First-principles data

transition-state theory on optB88-vdW//r²SCAN+rVV10 gives the reaction Ru(tmm)(CO)3 → Ru(tmm)(CO)2* + CO* (Ru(tmm)(CO)3 = tricarbonyl(trimethylenemethane)ruthenium) at a full inhibitor layer of butylphosphonic acid (bound by BuPO3H2 → PC4H10O3* + ½ H2; 5.7 per nm²) on bare Ru(0001) (1.57 nm² cell, gas at 10 Pa) (remark: not checked against measurements; a structure isn't fully relaxed; a surface atom is drawn up, over an unknown barrier; from a constrained structure, not a true saddle; other bonds change too; the reference layer relaxed to a lower form; with estimated vibrations) a Arrhenius activation energy of the reaction from the adsorbed state (250 °C) of 5.51 eV, a log10 of the rate constant of the reaction from the adsorbed state in s⁻¹ (250 °C) of -40.6 and a log10 of the reaction probability per collision (250 °C) of -53.1.